Computed values

We ran HSE06 on r²SCAN geometries on an O atom (bonded to 2 In and 2 Zn; 2.70 Å from the defect) at an O vacancy holding one H (charge +1; as H on metal; the missing O was bonded to 4 In; nearest metals In at 1.9 Å, In at 2.2 Å, In at 2.5 Å, Zn at 2.9 Å and In at 2.9 Å) in amorphous In-Zn oxide (In:Zn = 1:2) (remark: such values missed their lab check; a learned potential made the glass) and found that its quadrupole coupling C_Q of ¹⁷O is -1.22 MHz.
When TiF3⁻ formation through loss of neutral OH in DEA to gaseous TiF3(OH) is calculated with r²SCAN-D4//ωB97X-D3(BJ) (remark: not checked against measurements), the thermochemical threshold energy at 0 K is 3.91 eV.
When gas-phase TeOF4 fragmenting into TeOF3 and atomic fluorine is calculated with PBE0-D3(BJ)//ωB97X-D3(BJ) (remark: not checked against measurements), the bond dissociation energy at 0 K is 2.95 eV.
When a lone Ir ad-atom on Mo(110) is calculated with r²SCAN+rVV10 (remark: this method missed its lab check on metal adatoms), the adsorption energy from the free atom (negative if bound) is -7.435 eV.
When W at the Ga position (W_Ga) in wurtzite GaN [P63mc, No. 186] (in the q = +3 charge state) is calculated with DFT-PBEsol (remark: from a small supercell, whose images affect the defect strongly), the distance from W to N (the 4 nearest N) is 1.89 Å and the stretching force constant between W and N (the 4 nearest N) is 23.0 eV/Å².
When the first intermediate in the aqueous cleavage of the Si-O bond of Si(OSi(OH)3)2F-OSi(OH)3 (a cluster model of SiO2) by acid hydrolysis with H3O⁺ (3 further explicit waters, etchant at 1 mol/L, associative path; at this point: adduct) is calculated with ωB97M-V/SMD//B3LYP-D4, the Si-O Wiberg bond order (bond to the leaving group) is 0.60, the intrinsic atomic orbital charge on the central Si is 1.96 e and the intrinsic atomic orbital charge on the leaving O is -1.02 e.
When the reaction Si-H* + SiMe3(NMe2) → Si-SiMe3* + HNMe2 (SiMe3(NMe2) = (dimethylamino)trimethylsilane) on 2×1 reconstruction of Si(100) with one NH2 and one H coadsorbed on each dimer and NH2 at the same end of every dimer in a row (surface cell area 1.18 nm²) is calculated with rev-vdW-DF2//r²SCAN+rVV10 (remark: r2SCAN+rVV10 missed its lab check on barriers; a higher saddle may lie on the way; the saddle covers only part of the step), the activation barrier (from the adsorbed state) is 1.27 eV and the transition-state energy (relative to the separated reactants) is 0.78 eV.
We ran DFT-r2SCAN on Mg at the Sc position (Mg_Sc) in ordered Sc0.125Al0.875N [Cm, No. 8] (alloy with an ordered atomic arrangement) and found that its Bader charge of the Mg atom (defect charge -1) is 1.69 e.